Computed values

According to BEEF-vdW, YScCSe (space group P-3m1) has an atomic volume of 18.5 Å³ per atom.